DFT results

Within AM05, the (10-10) surface of NbMo2 [P-3m1] (5.3 Å film) (remark: doubtful: the cells may differ in a second way, such as a distortion that only some of them made, so their differences needn't come from the stated change) is found to have an E_surf of 2.86 J/m^2. The (010) surface plane of Zn2CdMgS4 [Cm] (7.8 Å thick film) was studied in r2SCAN, where its E_surf equals 0.48 J/m^2. The (010) surface plane of lead sesquioxide [Cmcm] (22.2 Å thick film) was studied in MACE-MPA-0 (machine-learned potential), where its E_surf equals 0.28 J/m^2. The (11-20) surface plane of NbHfN2 [P-6m2] (4.6 Å thick film) was studied in PBE, where its E_surf equals 2.31 J/m^2. The (110) surface plane of half-Heusler FeTaSb [F-43m] (6.2 Å thick film) was studied in PET-OMat-S (machine-learned potential), where its E_surf equals 1.90 J/m^2. The (100) surface plane of Au2Ti [I4/mmm] (5.1 Å thick film) was studied in PBEsol, where its E_surf equals 2.00 J/m^2. The (100) surface plane of AgLi4Cl5 [I4/mmm] (3.7 Å thick film) was studied in PBE, where its E_surf equals 0.18 J/m^2. The (11-20) surface plane of InBP2 [P3m1] (3.7 Å thick film) was studied in WC (remark: doubtful: it includes the strain energy of another functional's geometry), where its E_surf equals 0.20 J/m^2.